## ordered LiTa₀.₁₂₅Nb₀.₈₇₅O₃ (R3)
r2SCAN meta-GGA results
elastic shear modulus: 70 GPa
Young's modulus E: 176 GPa

## NaCa₃AlAs₂Se₂ (P2₁/c)
r²SCAN+rVV10 results
elastic shear modulus: 34 GPa
Young's modulus E: 83 GPa

## germanium(IV) oxide (C2/m)
r2SCAN meta-GGA results
elastic shear modulus: 67 GPa
Young's modulus E: 159 GPa
lab value: GeO2 (amorphous): shear modulus 18 GPa, Young's modulus 43 GPa

## Sc3AlN2 (P63/mmc)
r²SCAN+rVV10 results
elastic shear modulus: 102 GPa
Young's modulus E: 245 GPa

## SrCuC (P-3m1)
r2SCAN meta-GGA results
elastic shear modulus: 29 GPa
Young's modulus E: 72 GPa

## KNaMo3O10 (Pnma)
r²SCAN+U results
elastic shear modulus: 26 GPa
Young's modulus E: 64 GPa

## Ca₄La₆IrPd₃₉Al₁₀ (Pmm2)
r2SCAN meta-GGA results
elastic shear modulus: 50 GPa
Young's modulus E: 133 GPa

## Ti₄NiAg₅ (P4/mmm)
r2SCAN meta-GGA results
elastic shear modulus: 46 GPa
Young's modulus E: 122 GPa